Simulation summary

compound; space group; functional; result; lab value
WGaAl4; P6322; r2SCAN meta-GGA; "ρ 6.58 g/cc; E_compound − E_competing phases 62 meV atom⁻¹; cohesive energy per atom 4.29 eV atom⁻¹; density of states at the Fermi level 0.13 per eV per atom"; -
tetragonal TaO₂(CNO); P4mm; r2SCAN+rVV10; "ρ 4.27 g/cc; cohesive energy per atom 6.14 eV atom⁻¹"; -
LiPtIn2; Fm-3m; r2SCAN+rVV10; "ρ 10.38 g/cc; E_compound − E_competing phases 13 meV atom⁻¹; cohesive energy per atom 3.85 eV atom⁻¹; density of states at the Fermi level 0.22 per eV per atom"; -
K2ThSb2; P-3m1; r2SCAN+rVV10; "ρ 4.96 g/cc; E_compound − E_competing phases 86 meV atom⁻¹; cohesive energy per atom 3.49 eV atom⁻¹"; -
tetragonal KAu₄In₄; I4/m; r2SCAN+rVV10; "ρ 9.27 g/cc; E_compound − E_competing phases 57 meV atom⁻¹; cohesive energy per atom 3.21 eV atom⁻¹; density of states at the Fermi level 0.19 per eV per atom"; -
cubic LiReO₄ (lithium perrhenate); Fd-3m; r2SCAN meta-GGA; "ρ 5.24 g/cc; cohesive energy per atom 5.36 eV atom⁻¹"; LiReO4 (phase not stated): density = 4.61 g/cm³
tetragonal Mg₂Pt; I4/mcm; r2SCAN meta-GGA; "ρ 7.17 g/cc; E_compound − E_competing phases -33 meV atom⁻¹; density of states at the Fermi level 0.23 per eV per atom"; -
HfBi; Cmcm; r2SCAN meta-GGA; "ρ 13.06 g/cc; E_compound − E_competing phases -10 meV atom⁻¹; cohesive energy per atom 4.57 eV atom⁻¹; density of states at the Fermi level 0.49 per eV per atom"; -
HgCd(CO3)2; P2; r2SCAN meta-GGA; "ρ 5.96 g/cc; E_compound − E_competing phases 22 meV atom⁻¹; cohesive energy per atom 4.62 eV atom⁻¹"; -
monoclinic K₃NbWO₇; Cm; r2SCAN meta-GGA; "ρ 4.89 g/cc; E_compound − E_competing phases 43 meV atom⁻¹; cohesive energy per atom 5.57 eV atom⁻¹"; -
hexagonal LaScZr; P-6m2; r2SCAN meta-GGA; "ρ 5.48 g/cc; E_compound − E_competing phases 207 meV atom⁻¹; density of states at the Fermi level 1.18 per eV per atom"; -
rhombohedral K₂BeSnSb₂; R3m; r2SCAN meta-GGA; "ρ 3.87 g/cc; E_compound − E_competing phases 25 meV atom⁻¹"; -
tetragonal TlFeO₂; I-42d; r2SCAN+rVV10; "ρ 7.54 g/cc; cohesive energy per atom 4.58 eV atom⁻¹"; -
orthorhombic Rb₂Bi₂Cl₅F₃; Amm2; r2SCAN+rVV10; "ρ 4.79 g/cc; E_compound − E_competing phases 38 meV atom⁻¹; cohesive energy per atom 3.41 eV atom⁻¹"; -
rhombohedral Ba₃Ho₄O₉; R32; r2SCAN meta-GGA; "ρ 7.53 g/cc; E_compound − E_competing phases 15 meV atom⁻¹"; -
monoclinic BiThO₂(IO₄); Pc; r2SCAN+D4; "ρ 8.35 g/cc; E_compound − E_competing phases 75 meV atom⁻¹"; -
cubic LiMgRhSn; F-43m; r2SCAN meta-GGA; "ρ 6.49 g/cc; E_compound − E_competing phases -14 meV atom⁻¹; cohesive energy per atom 3.55 eV atom⁻¹; density of states at the Fermi level 0.39 per eV per atom"; -
SrPtC3; P6/mmm; r2SCAN meta-GGA; "ρ 7.03 g/cc; cohesive energy per atom 6.44 eV atom⁻¹; density of states at the Fermi level 0.297 per eV per atom"; -
orthorhombic BiInO₃ (bismuth indate); Pna2₁; r2SCAN meta-GGA; "ρ 8.72 g/cc; E_compound − E_competing phases 29 meV atom⁻¹; cohesive energy per atom 4.18 eV atom⁻¹"; -
tetragonal CaAcSb; I4/mmm; GGA-PBEsol; "ρ 6.49 g/cc; density of states at the Fermi level 0.60 per eV per atom"; -
orthorhombic CuTaO₂F₂; Cmcm; r2SCAN meta-GGA; "ρ 6.64 g/cc; cohesive energy per atom 5.77 eV atom⁻¹"; -
tetragonal LaHoO₂Te; I4mm; r2SCAN meta-GGA; "ρ 7.49 g/cc; E_compound − E_competing phases 27 meV atom⁻¹"; -
3R-copper indium oxide; -; r2SCAN meta-GGA; "ρ 6.39 g/cc; E_compound − E_competing phases 18 meV atom⁻¹; cohesive energy per atom 4.32 eV atom⁻¹"; -
NaMgPO4; Pca21; r2SCAN+rVV10; "ρ 2.53 g/cc; E_compound − E_competing phases 89 meV atom⁻¹; cohesive energy per atom 5.21 eV atom⁻¹"; -
orthorhombic Rb₂AgNbSe₄; Fddd; r2SCAN+rVV10; "ρ 4.52 g/cc; E_compound − E_competing phases -26 meV atom⁻¹; cohesive energy per atom 3.88 eV atom⁻¹"; -
Na4WMo3O14; P21; r2SCAN meta-GGA; "ρ 4.82 g/cc; E_compound − E_competing phases 35 meV atom⁻¹; cohesive energy per atom 5.34 eV atom⁻¹"; -
monoclinic CsNH₂; P2₁/m; r2SCAN+D3; "ρ 3.58 g/cc; E_compound − E_competing phases -76 meV atom⁻¹"; CsNH2 (tetragonal, P4/nmm): density = 3.7 g/cm³ (298 K)
tetragonal Ti₂Sb; I4/mmm; r2SCAN meta-GGA; "ρ 6.37 g/cc; E_compound − E_competing phases -23 meV atom⁻¹; cohesive energy per atom 4.52 eV atom⁻¹; density of states at the Fermi level 0.70 per eV per atom"; -
cubic HfCu₂Zn; Fm-3m; r2SCAN meta-GGA; "ρ 10.76 g/cc; E_compound − E_competing phases -2 meV atom⁻¹; cohesive energy per atom 4.12 eV atom⁻¹; density of states at the Fermi level 0.31 per eV per atom"; -
tetragonal Cs₃Nb(O₂)₄; I-42m; r2SCAN meta-GGA; "ρ 4.49 g/cc; E_compound − E_competing phases 76 meV atom⁻¹; cohesive energy per atom 4.14 eV atom⁻¹"; -
tetragonal Al₂SeS₄; I4/m; r2SCAN+rVV10; "ρ 2.91 g/cc; E_compound − E_competing phases 90 meV atom⁻¹; cohesive energy per atom 4.02 eV atom⁻¹"; -
tetragonal CaIn₂Te₄; I422; r2SCAN+rVV10; "ρ 5.49 g/cc; E_compound − E_competing phases 60 meV atom⁻¹; cohesive energy per atom 3.29 eV atom⁻¹"; -